Simulation summary

Formula	Symmetry	System	Functional	Remark	Result	experimental value
Ge1 Si7	R3m	-1.5% biaxial strain parallel to (0001)	DFT-PBEsol	doubtful: the gap is so narrow that the bands may be inverted	CBM effective mass 0.27 m0	-
GeScSbTe4	I-4m2	+1.5% uniaxial strain along [001]	MACE-MPA-0 (machine-learned potential)	-	volume per atom 31.4 Å³/atom	-
Ga3AlP3Sb	P3m1	+1.5% biaxial strain in the (10-10) plane	DFT-PBEsol	-	volume per atom 22.6 Å³/atom	-
Fe2 Ni1 Pt1	P2/m	-0.75% biaxial strain parallel to (001)	DFT-PBE	-	N(E) within ~0.2 eV of E<sub>F</sub> 0.863 states/eV per atom; Fermi-surface average of v<sub>F</sub> 3.169 10⁵ m/s; spin polarisation in the vicinity of the Fermi level -55.78 %; maximum local spin moment 2.799 μB; strain energy E<sub>s</sub> 1.824 meV/atom; average in-plane normal stress (+ tensile, − compressive) -3.144 GPa	-
rock-salt GaN	Fm-3m	-0.8% uniaxial strain along [111]	PW91	-	harmonic average of the effective mass of holes over crystal directions 0.649 m0	unstrained GaN (phase not stated): hole mass = 0.6 m_e (4 K)
GaCl2	Pnna	+1.5% biaxial strain in the (001) plane	PET-OMat-S (machine-learned potential)	-	strain energy E<sub>s</sub> 0.334 meV/atom; average in-plane normal stress (+ tensile, − compressive) 0.096 GPa	-
Al1 Cu1 Ti1	P3m1	-	DFT-PBEsol	-	formation enthalpy -0.07 eV per atom	-
Ag1 B1 P2 S6	-	free-standing 2D crystal, biaxially strained in plane by +1.5%	PBE0@PBE	-	conduction band minimum below the vacuum level 3.90 eV	-